Simulation summary

Compound	Space group	System	Method	Remark	Result
LiFeSi2O6	C2/c	(110) surface, 12.6 Å film	HSE06	not the ground state	mean distance to the nearest neighbour 1.680 Å; distance between the film's outermost nuclei 12.62 Å; shortest distance between two atoms 1.608 Å
TiNi5	-	(010) film, about 10 Å thick, with Pd for the outermost Ni	PBEsol	-	mean distance to the nearest neighbour 2.478 Å; height between the outermost atoms 9.176 Å; distance from a replaced site to the nearest atom of the rest of the film 2.608 Å
tetragonal Ta5Rh4Pt	P4/mmm	(101)-oriented surface, 11.2 Å film	r2SCAN	-	mean distance to the nearest neighbour 2.693 Å; distance between the film's outermost nuclei 10.41 Å; shortest distance between two atoms 2.612 Å
tetragonal Cs2CuAuCl2Br4	I4/mmm	(100)-oriented surface, 14.9 Å film	HSE06	-	mean distance to the nearest neighbour 2.617 Å; distance between the film's outermost nuclei 15.21 Å; shortest distance between two atoms 2.125 Å
monoclinic Ga2Se5	C2/m	sheet, 2 layers	HSE06+D3	-	mean distance to the nearest neighbour 2.416 Å; height between the outermost atoms 9.826 Å; mean spacing of the layers 6.394 Å
cubic Y2IrNi	Fm-3m	(110)-oriented surface, 4.8 Å film	r2SCAN	-	mean distance to the nearest neighbour 2.678 Å; distance between the film's outermost nuclei 2.608 Å; shortest distance between two atoms 2.670 Å
cubic cesium hexafluorotitanate(IV)	Fm-3m	(110)-oriented surface, 9.5 Å film	HSE06	-	mean distance to the nearest neighbour 2.150 Å; distance between the film's outermost nuclei 8.885 Å; shortest distance between two atoms 1.840 Å
monoclinic InAl4As2Sb3	Cm	(010)-oriented surface, 6.4 Å film	HSE06	-	mean distance to the nearest neighbour 2.549 Å; distance between the film's outermost nuclei 5.125 Å; shortest distance between two atoms 2.424 Å
monoclinic SrCuMnTe3	P2_1/m	(010)-oriented surface, 4.1 Å film	r2SCAN	-	mean distance to the nearest neighbour 2.698 Å; distance between the film's outermost nuclei 3.342 Å; shortest distance between two atoms 2.419 Å
hexagonal Ba2TlPCl2	P-6m2	(11-20)-oriented surface, 6.6 Å film	r2SCAN	-	mean distance to the nearest neighbour 2.992 Å; distance between the film's outermost nuclei 4.523 Å; shortest distance between two atoms 2.849 Å
tetragonal FeIr3Ga2	P4/mmm	(101)-oriented surface, 11.4 Å film	PBEsol	-	mean distance to the nearest neighbour 2.533 Å; distance between the film's outermost nuclei 10.30 Å; shortest distance between two atoms 2.473 Å
tetragonal Cd2SnSiAs4	I-4	(100)-oriented surface, 6.0 Å film	HSE06	-	mean distance to the nearest neighbour 2.510 Å; distance between the film's outermost nuclei 5.675 Å; shortest distance between two atoms 2.351 Å
Mg3VRh4	P4/mmm	(110) surface, 10.8 Å film	r2SCAN	-	mean distance to the nearest neighbour 2.571 Å; distance between the film's outermost nuclei 8.936 Å; shortest distance between two atoms 2.377 Å
trigonal InAlBP3	P3m1	(11-20)-oriented surface, 3.7 Å film	HSE06	-	mean distance to the nearest neighbour 2.128 Å; distance between the film's outermost nuclei 2.810 Å; shortest distance between two atoms 1.866 Å
HfPdCuIn	F-43m	(110) surface, 6.8 Å film	r2SCAN	-	mean distance to the nearest neighbour 2.740 Å; distance between the film's outermost nuclei 4.811 Å; shortest distance between two atoms 2.702 Å
MgLa2P2	-	(100) film, about 12 Å thick (on the ordered crystal's own axes), with Sm for the outermost La	PBEsol	-	mean distance to the nearest neighbour 2.780 Å; height between the outermost atoms 10.09 Å; distance from a replaced site to the nearest atom of the rest of the film 2.883 Å
monoclinic Ca3HfZr2N6	C2/m	(100)-oriented surface, 7.0 Å film	HSE06	-	mean distance to the nearest neighbour 2.225 Å; distance between the film's outermost nuclei 4.903 Å; shortest distance between two atoms 2.102 Å
MgCoGe	P4/nmm	(100) surface, 9.6 Å film	r2SCAN	-	mean distance to the nearest neighbour 2.426 Å; distance between the film's outermost nuclei 8.126 Å; shortest distance between two atoms 2.284 Å
NbWMo2	F-43m	(110) surface, 6.7 Å film	r2SCAN	-	mean distance to the nearest neighbour 2.694 Å; distance between the film's outermost nuclei 4.559 Å; shortest distance between two atoms 2.671 Å
monoclinic Ta3NbC	C2/m	(110)-oriented surface, 9.4 Å film	r2SCAN	-	mean distance to the nearest neighbour 2.332 Å; distance between the film's outermost nuclei 8.722 Å; shortest distance between two atoms 2.039 Å
tetragonal TiPd4	I4/m	(110)-oriented surface, 13.1 Å film	r2SCAN	-	mean distance to the nearest neighbour 2.694 Å; distance between the film's outermost nuclei 11.99 Å; shortest distance between two atoms 2.645 Å
cubic ordered Ta0.5Nb0.5W	Fm-3m	(110)-oriented surface, 4.5 Å film	r2SCAN	-	mean distance to the nearest neighbour 2.658 Å; distance between the film's outermost nuclei 2.295 Å; shortest distance between two atoms 2.652 Å
rhombohedral BaZrP2	R-3m	(11-20)-oriented surface, 7.8 Å film	r2SCAN	-	mean distance to the nearest neighbour 2.703 Å; distance between the film's outermost nuclei 6.571 Å; shortest distance between two atoms 2.497 Å
tetragonal LaCu2P2	I4/mmm	(100)-oriented surface, 5.8 Å film	r2SCAN	-	mean distance to the nearest neighbour 2.409 Å; distance between the film's outermost nuclei 4.123 Å; shortest distance between two atoms 2.207 Å
ZnBr2	I-42d	(110) surface, 8.2 Å film	r2SCAN	-	mean distance to the nearest neighbour 2.350 Å; distance between the film's outermost nuclei 7.100 Å; shortest distance between two atoms 2.242 Å
trigonal Ba2Ag	P-3m1	(10-10)-oriented surface, 4.1 Å film	r2SCAN	-	mean distance to the nearest neighbour 3.252 Å; distance between the film's outermost nuclei 2.005 Å; shortest distance between two atoms 3.252 Å
monoclinic Rb2SnZn2Te4	C2/m	(010)-oriented surface, 8.9 Å film	HSE06	-	mean distance to the nearest neighbour 2.858 Å; distance between the film's outermost nuclei 7.040 Å; shortest distance between two atoms 2.502 Å
tetragonal ScAg2Zn	P4mm	(110)-oriented surface, 9.4 Å film	r2SCAN	-	mean distance to the nearest neighbour 2.755 Å; distance between the film's outermost nuclei 7.327 Å; shortest distance between two atoms 2.679 Å
tetragonal Hf2Ga5	P4/mbm	(100)-oriented surface, 14.0 Å film	PBEsol	-	mean distance to the nearest neighbour 2.721 Å; distance between the film's outermost nuclei 12.89 Å; shortest distance between two atoms 2.452 Å
tetragonal Mg4RhNi	P4/mmm	(110)-oriented surface, 6.6 Å film	r2SCAN	-	mean distance to the nearest neighbour 2.592 Å; distance between the film's outermost nuclei 4.587 Å; shortest distance between two atoms 2.454 Å
monoclinic ordered PtS0.75Se1.25	Pm	sheet, 2 layers	HSE06+D3	-	mean distance to the nearest neighbour 2.422 Å; height between the outermost atoms 8.169 Å; mean spacing of the layers 5.362 Å
tetragonal Ta8Au	I4/mmm	(110)-oriented surface, 6.8 Å film	r2SCAN	-	mean distance to the nearest neighbour 2.803 Å; distance between the film's outermost nuclei 4.550 Å; shortest distance between two atoms 2.784 Å